Task: estimate the r²SCAN+rVV10 result for a surface O atom (bonded to Si, and to Zr of the adsorbate; 0.4 Å below the adsorbate-free surface's top heavy atom; one of 2 alike) beside the adsorbed product of the step O-H* + O-Zr(NMe2)3* → (O)2Zr(NMe2)2* + HNMe2 (earlier: Zr(NMe2)4 binds at O-H and loses NMe2 as HNMe2) on amorphous SiO2 surface with OH at an areal density of 4.1 nm⁻² (coverage 0.69 per nm²) (remark: one small patch, and a learned potential made the glass; the surface is metastable, as it has a lower form; the product may have lower forms).
Answer: O–Si bond length 1.60 Å and distance from surface O to the bonded Zr atom of the adsorbate 2.03 Å